Calculated properties

PBEsol run on MnCoPtNi [Pmm2], +1% biaxial strain in the (100) plane, other dimensions held finished: magnetic moment per atom = 1.5 μB/atom
PET-OMat-S (machine-learned potential) run on Sc3LuN [Pm-3m] finished: lowest optical-branch frequency at the BZ center (negative for an imaginary mode) = 138.8 1/cm
HSE06@PBE run on Ga3AlSbAs3 [Cm] finished: theoretical direct gap E_g,dir = 0.747 eV
PBE run on TiWO5 [I4mm], using the HfWO5 cell parameters finished: average nearest-neighbor distance = 1.908 Å, Ti-site bond length averaged over the 5 nearest neighbours = 1.982 Å
PBEsol run on Li2AgSbO4 [P-6m2] finished: volume per atom = 13 Å³/atom
PBE+U run on LiCuCoF6 [Cmm2] finished: largest local spin magnetic moment μ_spin = 3.230 Bohr magnetons
LDA run on In4NAs3 [Pmm2] finished: distance from arsenic to the furthest atom in its first coordination sphere = 2.654 Å
HSE03 run on ScInN2 [R-3m], -1.5% uniaxial strain along [0001] (remark: doubtful: it includes the strain energy of another functional's geometry) finished: strain-induced change in total energy = 4.722 meV per atom
LDA run on Fe2PtPd [Cmmm], using the Fe2PtNi cell parameters finished: mean density of states in a window of roughly ±0.2 eV centred on E_F = 0.638 states/eV per atom, Fermi-surface average of v_F = 4.318 10⁵ m/s, spin polarization near the Fermi level = -29.52 %, largest local spin magnetic moment μ_spin = 2.724 Bohr magnetons
SevenNet-0 (machine-learned potential) run on IrIn6Si2O8 [Fm-3m], ε_biax = -1.2% in the (001) plane finished: strain-induced change in total energy = 1.396 meV per atom, mean biaxial stress (tension positive) = -1.163 GPa
r2SCAN run on Al4PAs2Sb [P3m1] finished: Θ_D (elastic) = 390.4 K
PBEsol run on InScAl2O6 [I-42m] finished: E_form = -2.7 eV per atom
PBEsol run on Sr2CaGa3Sn3H3 [R3] finished: bulk modulus K = 45 GPa
PBE run on Hf3Si3N8 [R3] finished: mass per unit volume = 7.275 g/cm^3, average nearest-neighbor distance = 1.816 Å, unit-cell parameter a = 9.265 Å, c = 6.740 Å, Hf-site bond length averaged over the 4 nearest neighbours = 2.100 Å
PBE run on TiMoSi4 [Amm2], ε_biax = +2% in the (001) plane finished: unit-cell parameter a = 3.635 Å, length of lattice vector b = 3.555 Å, c = 13.39 Å, mass per unit volume = 4.917 g/cm^3, average nearest-neighbor distance = 2.531 Å, minimum first-shell coordination distance d_min of Mo = 2.627 Å
LDA run on NiAl5 [C2/m], -4.5% uniaxial strain parallel to [100] finished: mean density of states in a window of roughly ±0.2 eV centred on E_F = 0.345 states/eV per atom